With TASK, we obtain for zinc-blende SiGe in F-43m (+2% biaxial strain in the (110) plane, other dimensions held) a theoretical Eg (direct) of 2.177 eV.
Calculations on zinc dioxide (ZnO₂) in Pa3̄, no. 205 (-3% isotropic strain within the (001) plane) with AM05 yield a volume per atom of 9.4 A^3/atom.
With PBEsol, we obtain for Al₃InSi₂S₂ in C2, no. 5 an enthalpy of formation of -0.30 eV atom⁻¹.
Calculations on Ag₃NbSe₃Te in R3m, no. 160 with PBEsol yield an enthalpy of formation of -0.34 eV atom⁻¹.
Calculations on CdI2-type vanadium(II) iodide in P3̄m1, no. 164 (uniaxial [11̄00] strain of -3%) with r2SCAN+D3(BJ) yield a largest atomic spin magnetic moment of 2.801 μB, an elastic strain energy of 5.177 meV per atom and a uniaxial stress (+ tensile, − compressive) of -1.701 GPa.
Calculations on Rh₇Al in Fm3̄m, no. 225 with PET-MAD-S 1.6 (machine-learned potential) (remark: without LO-TO splitting) yield a top zone-centre optical mode of 276 cm^-1.
With TASK, we obtain for BeMgSn₂Sb₄ in I4̄2m, no. 121 (remark: doubtful: the gap is so narrow that the bands may be inverted) a direction-averaged hole mass mh (harmonic mean) of 0.109 m₀.
Calculations on TiMoN in P4/nmm, no. 129 (same cell size and shape as HfMoN) with LDA yield a theoretical energy gap of 0.00 eV.
Calculations on GaAl₄As₅ in I4̄, no. 82 with PBEsol yield a lowest q = 0 optical phonon frequency ν_opt (minus sign if imaginary) of 98.29 cm^-1, a mean clamped-ion dielectric constant of 10.19, a long-wavelength index of refraction (isotropic average) of 3.192 and a birefringence Δn (ne − no) of -0.002.
With PBEsol, we obtain for MoCuAl₂ in P4/mmm, no. 123 a volume per atom of 13.8 A^3/atom.
With Stillinger-Weber (force field), we obtain for Zn₆SeSTe₄ in I222, no. 23 (-2.4% biaxial strain in (010), no Poisson relaxation) (remark: doubtful: it relaxed to a cell whose proportions differ from the given one's by over 8%) a lowest q = 0 optical phonon frequency ν_opt (minus sign if imaginary) of 43.49 cm^-1.
With PET-MAD-S 1.6 (machine-learned potential), we obtain for CsRbPb₂F₆ in Pm, no. 6 a volume per atom of 23.7 A^3/atom.
Calculations on LiCuHfBr₆ in R3, no. 146 (+1.5% shear, axes [11̄00] and [0001]) with PET-OMat-S+D3(BJ) (machine-learned potential) yield a lowest q = 0 optical phonon frequency ν_opt (minus sign if imaginary) of 47.28 cm^-1.
Calculations on In₅P₃As₂ in Imm2, no. 44 with PET-OMAD-S (machine-learned potential) yield a Debye characteristic temperature from elastic data of 264.1 K.
With HSE06, we obtain for Mg₄RhAg in P4/mmm, no. 123 (pressure: 3 GPa) (remark: without LO-TO splitting) a top zone-centre optical mode of 354 cm^-1.
With r2SCAN, we obtain for tricopper nitride (Cu₃N) in Pm3̄m, no. 221 (+0.8% isotropic strain within the (110) plane) a lowest q = 0 optical phonon frequency ν_opt (minus sign if imaginary) of 90.49 cm^-1.